Simulation summary

| Crystal | Symmetry | System | Method | Remark | E_vac − EF [eV] | observed |
|---|---|---|---|---|---|---|
| AuAg3 | - | (0001) film, about 9 Å thick, with Mg for the outermost Ag | PBE | - | 3.82 | - |
| copper (Cu) | - | (110) surface plane, d_slab = 8.8 Å | LDA | - | 4.58 | work function 4.5 eV (single crystal, (110) face, angle-resolved photoemission) |
| SrCuFeO3(010) | Amm2 | d_slab = 3.9 Å | PBEsol | - | 3.95 | - |
| MoSi2C3(010) | Imm2 | d_slab = 4.8 Å | PBE | - | 5.29 | - |
| L11 PtCu(10-10) | - | d_slab = 6.3 Å | PBE | - | 5.16 | - |
| fcc indium(311) | - | d_slab = 9.7 Å | r2SCAN+D4 | - | 3.99 | In (phase not stated): work function 4.12 eV (polycrystal or average over low-index faces) |
| AgSe | - | (110)-cut slab, thickness ~10 Å, Br replacing the outermost Se atoms | PBE | - | 5.82 | - |
| dibarium nitride (Ba2N) | R-3m | (11-20) surface plane, d_slab = 4.0 Å | PBE | - | 1.74 | - |
| Sb4S3Te3 | - | Br substituting for S (5-fold site) in a sheet, 1 in 6 | PBEsol | doubtful | 4.24 | - |
| 2H-niobium disulfide | - | 2D sheet, thickness of 3 layers | PBE+SOC | - | 6.11 | - |
| TaSnTe4 | P2/m | 2D sheet, thickness of 2 layers | PBEsol | - | 5.01 | - |
| Pd | Fm-3m | (001) surface, 7.9 Å film | PBE | - | 5.08 | Pd (Fm-3m): work function 5.22 eV (polycrystal, photoelectric effect) |
| NiCuO4(110) | Imma | d_slab = 6.0 Å | PBE | - | 6.49 | - |
| MgIn3(100) | I4/mmm | d_slab = 11.5 Å | PBE | - | 3.97 | - |
| Li2GaPTe | - | (110)-cut slab, ~10 Å thick, indexed on the ordered crystal's axes | revPBE | - | 4.44 | - |
| CoAg(11-20) | P-6m2 | d_slab = 6.7 Å | PBE | - | 4.03 | - |